1. alpha-Zr5Si4: r²SCAN surface energy of the lowest termination of the easiest face 1.83 J/m², work function of the lowest termination of the easiest face 3.57 eV, share of Si in the easiest face as seen from above 44 %
2. CsNi2B2 in No. 63: r²SCAN surface energy of the lowest termination of the easiest face 0.26 J/m², work function of the lowest termination of the easiest face 1.65 eV
3. Ta2Se in No. 129: r²SCAN+rVV10 surface energy of the lowest termination of the easiest face 0.27 J/m², work function of the lowest termination of the easiest face 3.76 eV
4. hexagonal magnesium diboride: r²SCAN surface energy of the lowest termination of the easiest face 1.06 J/m², work function of the lowest termination of the easiest face 4.32 eV
5. LaRu2B2 in No. 70: r²SCAN surface energy of the lowest termination of the easiest face 1.16 J/m², work function of the lowest termination of the easiest face 2.34 eV
6. Ba4AcIn2SnO10 in No. 123: r²SCAN surface energy of the lowest termination of the easiest face 0.59 J/m², work function of the lowest termination of the easiest face 1.42 eV
7. BaLaYSnOS in No. 129: r²SCAN+rVV10 surface energy of the lowest termination of the easiest face 0.45 J/m², work function of the lowest termination of the easiest face 1.91 eV
8. Ba3Ta4O12 in No. 123: r²SCAN surface energy of the lowest termination of the easiest face 0.45 J/m²
9. Ac4GeSe3 in No. 139: r²SCAN surface energy of the lowest termination of the easiest face 0.58 J/m², work function of the lowest termination of the easiest face 2.27 eV
10. Ba4Ti6HO13 in I4/mmm: r²SCAN surface energy of the lowest termination of the easiest face 0.40 J/m², work function of the lowest termination of the easiest face 0.83 eV
11. Mn3Al2B2 in No. 65: r²SCAN surface energy of the lowest termination of the easiest face 1.45 J/m², share of Al in the easiest face as seen from above 91 %
12. CaTa2Ru3 in No. 123: r²SCAN surface energy of the lowest termination of the easiest face 0.50 J/m², work function of the lowest termination of the easiest face 3.20 eV
13. CsSc6Se8 in No. 10: r²SCAN surface energy of the lowest termination of the easiest face 0.18 J/m², work function of the lowest termination of the easiest face 0.90 eV
14. Sc2ON in R-3m: r²SCAN surface energy of the lowest termination of the easiest face 1.39 J/m²
15. Y5GaS4 in No. 63: r²SCAN+rVV10 surface energy of the lowest termination of the easiest face 0.85 J/m², work function of the lowest termination of the easiest face 2.33 eV
16. MnIr4 in No. 87: r²SCAN surface energy of the lowest termination of the easiest face 2.31 J/m², work function of the lowest termination of the easiest face 5.20 eV, share of Ir in the easiest face as seen from above 78 %